1. V5Pd (space group Cmmm): DFT-r2SCAN zz component of the Pd electric-field-gradient tensor in its principal axis system 8.63 ×10²¹ V/m², palladium electric field gradient (EFG) asymmetry parameter 0.42, magnitude of the Pd quadrupole coupling constant 138 MHz, position of the highest-frequency peak in the palladium NQR spectrum 40.0 MHz
2. ScRu3B4 (space group Cmcm): DFT-r2SCAN zz component of the Sc electric-field-gradient tensor in its principal axis system 2.85 ×10²¹ V/m², scandium electric field gradient (EFG) asymmetry parameter 0.52, magnitude of the Sc quadrupole coupling constant 15.2 MHz, position of the highest-frequency peak in the scandium NQR spectrum 3.16 MHz
3. Zr3Rh2PdIn2Al (space group Amm2): DFT-r2SCAN zz component of the In electric-field-gradient tensor in its principal axis system 8.96 ×10²¹ V/m², indium electric field gradient (EFG) asymmetry parameter 0.47, magnitude of the In quadrupole coupling constant 167 MHz, position of the highest-frequency peak in the indium NQR spectrum 27.4 MHz, zz component of the Al electric-field-gradient tensor in its principal axis system 1.01 ×10²¹ V/m², aluminum electric field gradient (EFG) asymmetry parameter 0.26
4. ZrTi2Ni4As4 (space group Pm): DFT-r2SCAN zz component of the Zr electric-field-gradient tensor in its principal axis system -3.30 ×10²¹ V/m², zirconium electric field gradient (EFG) asymmetry parameter 0.13, magnitude of the Zr quadrupole coupling constant 14.0 MHz, position of the highest-frequency peak in the zirconium NQR spectrum 4.20 MHz
5. SrAg5Te4 (space group Immm): r²SCAN+rVV10 zz component of the Sr electric-field-gradient tensor in its principal axis system -1.07 ×10²¹ V/m², strontium electric field gradient (EFG) asymmetry parameter 0.63, magnitude of the Sr quadrupole coupling constant 7.91 MHz, position of the highest-frequency peak in the strontium NQR spectrum 1.28 MHz
6. Pd3CrS4 (space group P-43m): DFT-r2SCAN zz component of the Cr electric-field-gradient tensor in its principal axis system 0.00 ×10²¹ V/m², zz component of the S electric-field-gradient tensor in its principal axis system -5.15 ×10²¹ V/m², sulfur electric field gradient (EFG) asymmetry parameter 0.00, magnitude of the S quadrupole coupling constant 8.64 MHz, position of the highest-frequency peak in the sulfur NQR spectrum 4.32 MHz
7. Ca8Rh2Pt (space group Cm): DFT-r2SCAN zz component of the Rh electric-field-gradient tensor in its principal axis system -6.48 ×10²¹ V/m², rhodium electric field gradient (EFG) asymmetry parameter 0.15
8. TaMn2B4 (space group Immm): DFT-r2SCAN zz component of the Ta electric-field-gradient tensor in its principal axis system -9.33 ×10²¹ V/m², tantalum electric field gradient (EFG) asymmetry parameter 0.61, magnitude of the Ta quadrupole coupling constant 715 MHz, position of the highest-frequency peak in the tantalum NQR spectrum 147 MHz, zz component of the Mn electric-field-gradient tensor in its principal axis system -2.66 ×10²¹ V/m², manganese electric field gradient (EFG) asymmetry parameter 0.53
9. CsAgCeBr6 (space group P-31c): r²SCAN+rVV10 zz component of the Br electric-field-gradient tensor in its principal axis system -9.74 ×10²¹ V/m², bromine electric field gradient (EFG) asymmetry parameter 0.14, magnitude of the Br quadrupole coupling constant 72.7 MHz, position of the highest-frequency peak in the bromine NQR spectrum 36.5 MHz
10. Au4AlSn5 (space group C2/m): DFT-r2SCAN zz component of the Al electric-field-gradient tensor in its principal axis system 3.47 ×10²¹ V/m², aluminum electric field gradient (EFG) asymmetry parameter 0.31, magnitude of the Al quadrupole coupling constant 12.3 MHz, position of the highest-frequency peak in the aluminum NQR spectrum 3.62 MHz
11. Sc4Rh2InGa (space group R-3m): DFT-r2SCAN zz component of the Rh electric-field-gradient tensor in its principal axis system -0.01 ×10²¹ V/m², zz component of the In electric-field-gradient tensor in its principal axis system -1.04 ×10²¹ V/m², indium electric field gradient (EFG) asymmetry parameter 0.00, magnitude of the In quadrupole coupling constant 19.4 MHz, position of the highest-frequency peak in the indium NQR spectrum 3.23 MHz, zz component of the Ga electric-field-gradient tensor in its principal axis system 0.48 ×10²¹ V/m²
12. TiTaSi2Sb2 (space group P4mm): DFT-r2SCAN zz component of the Ti electric-field-gradient tensor in its principal axis system -2.09 ×10²¹ V/m², titanium electric field gradient (EFG) asymmetry parameter 0.00, magnitude of the Ti quadrupole coupling constant 12.5 MHz, position of the highest-frequency peak in the titanium NQR spectrum 2.68 MHz, zz component of the Ta electric-field-gradient tensor in its principal axis system -14.0 ×10²¹ V/m², tantalum electric field gradient (EFG) asymmetry parameter 0.00